crystal; symmetry; method; ΔH_f [eV per atom]
SnSi3Ge4; P3m1; PET-OMat-S (machine-learned potential); 0.1